Task: estimate the r²SCAN result for C on Si's site next to Mg on Si's site in beta-Si3N4 (P63/m) (charge -2).
Answer: q_Bader(N) for one atom 0.9 Å from the defect center -1.82 e, q_Bader(N) for one atom 2.1 Å from the defect center -1.86 e, q_Bader(N) for one atom 2.4 Å from the defect center -2.28 e, q_Bader(Si) for one atom 2.5 Å from the defect center 3.08 e, q_Bader(Si) for one atom 2.6 Å from the defect center 3.07 e and q_Bader(N) for one atom 2.6 Å from the defect center -2.20 e